Simulation summary

[r²SCAN+rVV10] Si(100)-(2×1), with one F on each dimer atom, etch step (*Ge)2(*SiF)SiF + F(g) → (*Ge)(*SiF)SiF2 + *Ge• (F• breaking the Si-Ge back bond, from the Si side; Ge in place of two of the site's Si neighbours), 1.18 nm² cell (remark: this method missed its lab check on barriers; no saddle was found; semilocal DFT tends to lower or remove radicals' barriers): activation barrier (from the start of the path) = 0.00 eV
[RPBE//r²SCAN+rVV10] RuAl(110) with 4.0 Cl per square nanometre adsorbed on its terrace, etch step *RuCl + *Cl → RuCl2(g) (the Ru is an adatom, and takes Cl from the terrace), 1.00 nm² surface cell (remark: not checked against measurements; its electronic state is in doubt; r2SCAN+rVV10's magnetism here may be an artefact): activation barrier = 0.66 eV
[HSE06-D3(BJ)//r²SCAN+rVV10] non-crystalline SiO2 with free OH at an areal density of 1.4 nm⁻², etch step (*O)2SiF2 + HF(g) + H2O(g) → (*O)SiF3 + *OH + H2O(g) (HF breaking the Si-O back bond, with H2O as the proton's relay; once the site has reacted with 1 HF), Si site with initial bond lengths Si-F 1.58, 1.58 Å and Si-O 1.59, 1.60 Å, breaking the 1.60 Å bond, 1.45 nm² cell (remark: r2SCAN+rVV10 missed its lab check on barriers; a higher saddle may lie on the way; one patch of a glass that a learned potential made; one site of one small amorphous model; the saddle covers only a later part of the step; the saddle may be that of another motion; the surface is metastable, as it has a lower form): activation barrier (from the adsorbed state) = 0.49 eV, transition-state energy (relative to the separated reactants) = -0.65 eV
[HSE06-D3(BJ)//r²SCAN+rVV10] GaN(10-10) with Ga-NH2 and N-H surface groups, one on each top Ga and N atom, reaction N-GaMe2* + NH2 → N-GaMe(NH2)* + Me (ligand's substitution by a radical; following N-H* + GaMe3 → N-GaMe2* + CH4; the grafted Ga is bonded to one N and one NH2 of the surface), 0.99 nm² surface cell (remark: not checked against measurements): activation barrier (from the adsorbed state) = 0.96 eV, transition-state energy (relative to the separated reactants) = 0.76 eV, reverse barrier (from the adsorbed products) = 1.82 eV, overall barrier (largest rise from any state to a later one, desorption included) = 0.96 eV
[rev-vdW-DF2//r²SCAN+rVV10] clean cobalt (0001) surface, reaction NH3 → NH2* + H* (dissociative adsorption), 0.84 nm² surface cell (remark: r2SCAN+rVV10 missed its lab check on barriers): activation barrier (from the adsorbed state) = 1.17 eV, transition-state energy (relative to the separated reactants) = 0.28 eV, reverse barrier = 1.06 eV
[HSE06-D3(BJ)//r²SCAN+rVV10] bare β-Si3N4(0001), reaction SiH2(NEt2)2 → SiH2(NEt2)* + NEt2* (dissociative adsorption), 1.50 nm² supercell (remark: r2SCAN+rVV10 missed its lab check on barriers): activation barrier (from the adsorbed state) = 2.89 eV, transition-state energy (relative to the separated reactants) = -1.36 eV
[r²SCAN+rVV10] fluorinated ZnO(10-10) in the wurtzite structure, 11.9×10¹⁴ F/cm², ligand transfer F* + CH3OH → OCH3* + HF, which hands OCH3 to a top Zn atom (originally bonded to 4 F and 1 O), 1.34 nm² surface cell (remark: this method missed its lab check on barriers; a higher saddle may lie on the way; the surface is metastable, as it has a lower form): activation barrier (from the adsorbed state) = 0.64 eV, transition-state energy (relative to the separated reactants) = -0.37 eV, reverse barrier (from the adsorbed products) = 0.09 eV, overall barrier (largest rise from any state to a later one, desorption included) = 0.97 eV
[rev-vdW-DF2//r²SCAN+rVV10] (01-12) InF3 surface, ligand transfer F* + CCl4 → Cl* + CFCl3, which hands Cl to a top In atom (originally bonded to 6 F), 1.17 nm² surface cell (remark: r2SCAN+rVV10 missed its lab check on barriers; the saddle may be that of another motion): activation barrier (from the adsorbed state) = 0.97 eV, transition-state energy (relative to the separated reactants) = 0.67 eV, reverse barrier (from the adsorbed products) = 1.09 eV